{"formula": "bixbyite In2O3", "sg": "Ia-3", "case": "N on O's site next to Zr on In's site, in its lowest form at each charge", "xc": "HSE06 hybrid DFT", "remark": "not checked against measurements", "relaxation volume in charge state 0 [Å3]": 1.0, "minimum dE_f/dε over defect orientations for biaxial tensile strain in the (001) plane, charge state 0 [meV/%]": -22, "(dE_f/dε_∥)_max over orientations, (001) biaxial strain, tension positive, q = 0 [meV/%]": -2, "lowest slope of formation energy vs. tensile strain among defect orientations, uniaxial stress along [110], charge 0 [meV/%]": -15, "rate of change of the formation energy with uniaxial-stress tensile strain along [110], q = 0, highest value over orientations [meV/%]": 1}
{"formula": "reaction Si3H8* → SiH3SiH2* + SiH3* on Si-terminated MnP-type RhSi(011) (axes b < a < c) precovered with 4.4 CH2CHCH2 per nm²", "case": "1.58 nm² of surface per periodic cell", "xc": "optB88-vdW//rev-vdW-DF2", "remark": "the same calculation in rev-vdW-DF2 missed its lab check on clean surfaces' barriers; the layer rearranges into a higher form than its reference, and a lower one may exist; no saddle, and the path may rise further", "proposed-path peak energy vs. separately adsorbed products [eV]": 3.64}